We ran r2SCAN on the (010) surface of YPtAl [Pnma] (8.7 Å film) and found that its surface energy is 1.54 J/m2.